First-principles data

Zn3HgTe4 (Amm2), Imm2 order by MACE-MPA-0 (machine-learned potential) → total energy with respect to the P-43m-ordered phase 1.553 meV per atom
Sn3SiC4 (Amm2), Imm2 order by HSE06 (remark: doubtful: it includes the strain energy of another functional's geometry) → total energy with respect to the P-43m-ordered phase 34.19 meV per atom
ordered Al0.75In0.25N (No. 215), P-42m-ordered by SevenNet-l3i5+D3(BJ) (machine-learned potential) → total energy with respect to the P-43m-ordered phase 0.000 meV per atom
ordered AuAl1.25Ga0.75 (No. 111), P-42m ordering, 58% unlike pairs by optB88-vdW (remark: doubtful: it includes the strain energy of another functional's geometry) → total energy with respect to the P-43m-ordered phase 2.088 meV per atom
ordered Zn0.25Cd0.75S (No. 38), Imm2-ordered by Stillinger-Weber (force field) → total energy with respect to the P-43m-ordered phase 2.823 meV per atom